Simulation summary

| formula | space group | method | result |
|---|---|---|---|
| Ga2Zn2Hf3 | Immm, #71 | DFT-r2SCAN | states at the Fermi level per eV per atom of its element (Hf 5d) 0.91; states at the Fermi level per eV per atom of its element (Zn 3d) 0.018; states at the Fermi level per eV per atom of its element (Ga 4s) 0.012; states at the Fermi level per eV per atom of its element (Ga 4p) 0.16 |
| CuBr2·4H2O | P21/c, #14 | r2SCAN+rVV10 | volume 11.1 Å³ per atom |
| SnIrTm | P-62m, #189 | DFT-r2SCAN | resistivity times mean free path along worst axis 25.4 ×10⁻¹⁶ Ω m² |
| HfAgGe2O7 | C2, #5 | DFT-r2SCAN | distance to the next valence band of its spin 0.28 eV |
| In3RuSc4 | P4/mmm, #123 | DFT-r2SCAN | states at the Fermi level per eV per atom of its element (Sc 3d) 0.50; states at the Fermi level per eV per atom of its element (Ru 4d) 0.30; states at the Fermi level per eV per atom of its element (In 5s) 0.024; states at the Fermi level per eV per atom of its element (In 5p) 0.23 |
| Cs3Ag2ScCl8 | P-3m1 | DFT-HSE06 | calculated band gap 4.64 eV |
| FeIr3 | C2/m | DFT-r2SCAN | resistivity times mean free path along worst axis 18.9 ×10⁻¹⁶ Ω m² |
| Ti2La3N6 | I4/mmm, #139 | DFT-r2SCAN | daylight through a 10 nm film 54 %; width of hyperbolic range 0.16 eV; mean interband ε2 from 800 to 2500 nm 1.9 |
| Na2HTeSO5F3 | P21/c, #14 | DFT-r2SCAN | elastic constant (C11) 65.3 GPa; elastic constant (C12) 24.3 GPa; elastic constant (C13) 30.6 GPa; elastic constant (C22) 42.5 GPa; elastic constant (C23) 24.4 GPa; elastic constant (C33) 49.3 GPa |
| Co2La3Si2N3 | I4/mmm, #139 | DFT-r2SCAN | plasma frequency 2.68 eV; rms Fermi velocity 3.61 ×10⁵ m/s; resistivity times mean free path 26.8 ×10⁻¹⁶ Ω m²; lowest plasma frequency 1.78 eV; highest plasma frequency 3.03 eV; resistivity times mean free path along best axis 20.7 ×10⁻¹⁶ Ω m² |
| CdLiSbF6 | P312, #149 | DFT-r2SCAN | mean electron effective mass 0.78 electron masses |
| BaMg5Al2 | Immm | DFT-r2SCAN | formation energy -0.11 eV per atom |
| TiPbO3 | C2/m, #12 | r2SCAN+rVV10 | electrons per atom (filled shells, O 2p) 4.9; band centre from the valence band top (filled shells, O 2p) -2.56 eV |
| rock-salt CeP | - | r2SCAN+rVV10 | colour CIELAB (L*) 68; colour CIELAB (a*) 0.00; colour CIELAB (b*) 1; colour CIELAB (C*) 1 |
| Ba3Pa2As2O5 | I4/mmm | DFT-r2SCAN | nearest neighbours (Pa–O) 2.19 Å; nearest neighbours (Pa–As) 2.78 Å; nearest neighbours (Ba–O) 2.94 Å; nearest neighbours (Ba–As) 3.17 Å |
| AuPd2Y8 | C2/m, #12 | DFT-r2SCAN | nearest neighbours (Y–Pd) 2.75 Å; nearest neighbours (Y–Au) 3.06 Å |